Simulation summary

| crystal | space group | theory | result |
|---|---|---|---|
| triclinic C12H16Br4CuN2 | P-1 | HSE | calculated least direct gap 2.28 eV |
| trigonal TlBaVF6 | P3m1 | r2SCAN+U | calculated least direct gap 1.91 eV; calculated band gap with spin-orbit coupling 1.86 eV |
| monoclinic NaTlMgI4 | P21/m | r2SCAN+rVV10 | calculated least direct gap 3.83 eV; calculated band gap with spin-orbit coupling 3.15 eV |
| orthorhombic RbCu2I3 | Pnma | HSE | calculated least direct gap 3.62 eV; calculated band gap with spin-orbit coupling 3.40 eV; calculated least direct gap with spin-orbit coupling 3.40 eV |
| trigonal YSiTe3 | P-31m | HSE | calculated least direct gap 1.71 eV; calculated band gap with spin-orbit coupling 1.21 eV; calculated least direct gap with spin-orbit coupling 1.53 eV |
| tetragonal ZrP2S8 | P-4n2 | HSE | calculated least direct gap 2.25 eV; calculated band gap with spin-orbit coupling 2.25 eV |
| monoclinic CrI2Cl | C2/m | HSE | calculated least direct gap 1.90 eV; calculated band gap with spin-orbit coupling 1.69 eV |
| rhombohedral Cd2Pd3O8 | R-3m | r²SCAN | calculated least direct gap 1.45 eV |